First-principles data

Calculations on Al2 Ni2 Pd1 (No. 127) with r2SCAN yield a resistivity–mean free path product along the worst axis of 15.3 ×10⁻¹⁶ Ω m².
With r2SCAN, we obtain for Hf2 P4 Sc1 Ti1 (No. 10) a resistivity–mean free path product along the worst axis of 33.1 ×10⁻¹⁶ Ω m².
With r2SCAN, we obtain for tetragonal Heusler Rh₂FeSb a resistivity–mean free path product along the worst axis of 13.8 ×10⁻¹⁶ Ω m² and a spin polarization of the current of 52 %.
With r2SCAN, we obtain for Ag3 Sb1 Sn1 (No. 11) a resistivity–mean free path product along the worst axis of 17.9 ×10⁻¹⁶ Ω m².
Calculations on Cu1 Nb2 Te4 (No. 12) with r2SCAN yield a resistivity–mean free path product along the worst axis of 46.8 ×10⁻¹⁶ Ω m².
Calculations on Ca2LaSbN (P4/mmm) with r2SCAN yield a resistivity–mean free path product along the worst axis of 25.8 ×10⁻¹⁶ Ω m².
With r2SCAN, we obtain for Al2 Au4 Sc1 Zn1 (No. 166) a resistivity–mean free path product along the worst axis of 12.2 ×10⁻¹⁶ Ω m².
Calculations on B3 Fe2 (No. 194) with r2SCAN yield a resistivity–mean free path product along the worst axis of 24.9 ×10⁻¹⁶ Ω m².
With r2SCAN, we obtain for Ag2 Al2 In1 (No. 127) a resistivity–mean free path product along the worst axis of 13.3 ×10⁻¹⁶ Ω m².
With r2SCAN, we obtain for Au2 Cu1 Pt1 (No. 123) a resistivity–mean free path product along the worst axis of 9.19 ×10⁻¹⁶ Ω m².
With r2SCAN, we obtain for PdCu5Zn2 (Pbam) a resistivity–mean free path product along the worst axis of 11.4 ×10⁻¹⁶ Ω m².
Calculations on C1 Mn2 P1 Sc1 (No. 63) with r2SCAN yield a resistivity–mean free path product along the worst axis of 174 ×10⁻¹⁶ Ω m².
Calculations on Ga1 Rh1 Sr4 (No. 15) with r2SCAN yield a resistivity–mean free path product along the worst axis of 72.9 ×10⁻¹⁶ Ω m² and a spin polarization of the current of -2 %.
Calculations on Al1 Pt1 Sr1 (No. 57) with r2SCAN yield a resistivity–mean free path product along the worst axis of 78.6 ×10⁻¹⁶ Ω m².
Calculations on Cu1 Pd1 Pt2 (No. 166) with r2SCAN yield a resistivity–mean free path product along the worst axis of 11.9 ×10⁻¹⁶ Ω m² and a spin polarization of the current of -3 %.
Calculations on Ag2Au2Zn (C2/c) with r2SCAN yield a resistivity–mean free path product along the worst axis of 11.5 ×10⁻¹⁶ Ω m².